crystal  symmetry  case  functional  remark  surface energy [J/m²]
F7 Rb1 Tl2  #65  (100) surface plane, film thickness 13.8 Å  HSE06  -  0.22
Mg6RhAg  I4/mmm  (100) surface, 11.4 Å film  PET-OMat-S (machine-learned potential)  -  0.84
Al2 Ca3 Si2  #71  (010) surface plane, film thickness 6.7 Å  r2SCAN  -  1.02
Ag1 Cu6  #71  (010) surface plane, film thickness 5.2 Å  HSE06  doubtful: it includes the strain energy of another functional's geometry  1.28
Al3 Ga7  #12  (110) surface plane, film thickness 11.5 Å  PBEsol  -  0.72
B2 V2 Zr1  #139  (100) surface plane, film thickness 6.8 Å  mBEEF  doubtful: it includes the strain energy of another functional's geometry  3.05
ScNi5Al4  P4/mmm  (110) surface, 4.1 Å film  HSE06  doubtful: it includes the strain energy of another functional's geometry  1.61
MoCo3Al2  P4/mmm  (110) surface, 9.7 Å film  rVV10  doubtful: it includes the strain energy of another functional's geometry  2.59